Formula & System & Theory & Remark & Defect level (+3/+2) above E$_V$ of a-ZrO$_2$ [eV] \\
\hline
V_O–H complex near the a-ZrO$_2$/a-Al$_2$O$_3$ interface & within non-crystalline Al$_2$O$_3$, 5.2 Å from interface no. 1 & TASK & one site in one model; one charge is only metastable; the passivant doesn't stay bonded at the defect; a nearby site is lower; a lower state of another sort isn't counted; includes a wider rearrangement of the stack; its depth differs with its charge; the same calculation in HSE06 missed its lab check & 4.72 \\